Calculated properties

- an isolated pair of neutral N and Nb atoms, lowest electronic state found, relative to the separate atoms: scalar-relativistic PBE0 (remark: not checked against measurements) interaction energy at a separation of 1 Å 32.32 eV, interaction energy at a separation of 1.1 Å 15.39 eV, interaction energy at a separation of 1.2 Å 5.457 eV, interaction energy at a separation of 1.3 Å -0.346 eV, interaction energy at a separation of 1.4 Å -3.619 eV, interaction energy at a separation of 1.5 Å -5.274 eV
- one F atom replacing one O atom in amorphous In-Ga-Zn oxide (In:Ga:Zn atomic ratio 1:2:1), at an O site originally bonded to Ga at 1.88 Å, Ga at 1.93 Å, Ga at 1.98 Å: HSE06 (remark: a learned potential made the glass; not checked against measurements; one site in one model) incorporation energy of ½F2 into the O vacancy (initial charge 0, final charge +1, Fermi energy at the CBM, negative if exothermic) -4.78 eV, incorporation energy of ½F2 into the O vacancy (initial charge +2, final charge +1, Fermi energy at the CBM, negative if exothermic) -4.27 eV
- tetragonal (P4mm) BaTiO3(001) sandwiched between short-circuited Ir(001) electrodes, 16 cation planes thick, ending in TiO2 below and BaO above, fcc Ir strained to fit the film, abrupt single-domain model: LDA on r2SCAN+rVV10 geometries (remark: not checked against measurements; a band edge may be pinned at the Fermi level; carriers spilled into the film in r2SCAN+rVV10, so barriers and fields reflect a pinned band edge, not the interface) up-minus-down polarization difference in n-type SBH, averaged over both electrodes 0.65 eV
- adatom of platinum on the I4/mmm Pt2Si(110) surface with silicon as the topmost layer, ideal cut, lowest-energy termination: PBEsol + transition-state theory with r2SCAN vibrations (remark: the same calculation in r2SCAN missed its lab check on pure metals' adatoms) log10 of the defect diffusivity perpendicular to [-110] in cm²/s at 300 °C -5.8, log10(δD_s / cm³ s⁻¹) at 100 °C across [-110], stoichiometric crystal -25.2, log10(δD_s / cm³ s⁻¹) at 300 °C across [-110], stoichiometric crystal -19.9, log10(δD_s / cm³ s⁻¹) at 400 °C across [-110], stoichiometric crystal -18.4
- gas-phase reaction [AlCl2(SH)]2 → 2 AlCl2(SH): CCSD(T)//PBE0-D3(BJ) (remark: not checked against measurements) 298 K dissociation enthalpy 163.8 kJ/mol
- free-standing wurtzite (P6_3mc) GaN(0001) slab with 2 cation layers, 2×2 cell, with 1 × (N³⁻ added on the positive face and N³⁻ taken off on the negative face) per 35 Å² cell, faces named by its polarization as cut: r2SCAN+rVV10 (remark: not checked against measurements; the film left that phase as it relaxed, and what it became depends on the search; the phase may yet survive in DFT) effective coordination number in cation layer 1, counted from the positively polarized surface 3.8, effective coordination number in cation layer 2, counted from the positively polarized surface 2.8
- zinc-blende GaAs (F-43m), Sr on Ga's site: HSE06 closest strontium–arsenic distance, charge state 0 2.80 Å, magnitude of the Sr displacement from its lattice site for defect charge 0 1.02 Å, closest strontium–arsenic distance, charge state -1 2.82 Å, magnitude of the Sr displacement from its lattice site for defect charge -1 0.96 Å
- Ga2O3 in the amorphous state, reaction Ga-O + H2O → Ga-OH + H-O of one molecule with one Ga-O bond, lowest found in a search over such bonds: r2SCAN+rVV10 (remark: this method missed its lab check on reaction energies; a learned potential made the glass; the search is unsure in glasses with a metal; the attacked bond doesn't fully break) ΔE_rxn (vs. free molecule + empty glass, negative = favourable) -1.34 eV
- zinc blende indium phosphide, Cu(In) center, charge -2, no free-carrier scattering, 1e20 defects/cm³: HSE06 (partly with r2SCAN force constants) + T-matrix and Boltzmann transport (remark: the same calculation in r2SCAN missed its lab check on dopants that give free carriers; the defect's scattering is probably a little low; the change in the bonds probably reaches beyond the atoms calculated) lattice thermal conductivity κL at 300 K including only the force-constant perturbation of the defect 46.1 W m-1 K-1
- IrCl on the (111) surface of iridium precovered with 5.8 iodine atoms per nm², 1.03 nm² cell: rev-vdW-DF2 (remark: this method missed its lab check on clean surfaces) formation energy relative to Ir(s), HCl(g) and H2(g) 0.30 eV, adsorption energy relative to that on the clean surface (positive = destabilized) 0.28 eV
- slab of Pca2_1 ZrO2(001) in contact on both sides with the Si face of short-circuited CoSi2(001) electrodes, 8 cation planes thick, fluorite-type CoSi2 strained to fit the film, abrupt single-domain model, polarization counted from cubic fluorite: r2SCAN+rVV10 (remark: this method missed its lab check; includes any change in the interface's bonding) electron barrier change ΔΦn upon polarization switching (away from the electrode minus toward it) 0.03 eV, change in electron Schottky barrier height on polarization reversal, scaled to a thick film (P away from minus toward the electrode) 0.03 eV, effective screening length of the metal–ferroelectric interface 0.002 Å
- a free-standing (112) film of 8 cation layers cut from tetragonal (P42/nmc) Hf0.5Zr0.5O2, indexed on a 3.6 × 3.6 × 5.2 Å cell, Hf and Zr in alternate planes, with 1 × (3 O replaced by 2 N) on each face per 37 Å² cell: one-shot HSE06 on r2SCAN+rVV10 orbitals and geometries (remark: not checked against measurements; it may have no barrier to the lower form; rough, as the bare film leaves this phase; only metastable) ΔE_rxn for the bare film reacting with NH3 to release H2O, per 3 O exchanged for 2 N (negative = exothermic) 4.390 eV
- hydroxylated α-Al2O3(0001) surface (15.3 bridging OH nm⁻²), reaction O-H* + ZrCp(NMe2)3 → O-Zr(C5H5)(NMe2)2* + HNMe2 (first ligand exchange), 1.37 nm² cell: r2SCAN+rVV10 ZPE correction to the activation barrier, relative to the adsorbed state -0.13 eV, difference in zero-point energy between the transition state and the separated reactants -0.11 eV, zero-point vibrational energy (ZPVE) correction to the adsorption energy of the reactant before it reacts 0.01 eV, change in zero-point energy from the separated reactants to the separated products -0.04 eV
- gaseous RhCp(NH3)⁻, doublet, rearranged, anion of: ammine(cyclopentadienyl)rhodium: ωB97X-D3(BJ) (remark: the ion is at best metastable) zero point energy (ZPE) 3.229 eV
- the gas-phase dissociative electron attachment e⁻ + SiH2(nBu) → SiH(nBu) + H⁻: r2SCAN-D4//ωB97X-D3(BJ) (remark: not checked against measurements) thermodynamic threshold energy at 0 K 2.35 eV
- diamond cubic silicon (Fd-3m), C(i)–B(Si) pair, charge 0, C2v symmetry, local vibrational mode: the highest of 4, mainly a stretch of C-B: PBEsol at r2SCAN's lattice harmonic frequency calculated in the 64-atom host supercell with one k-point 1151 cm^-1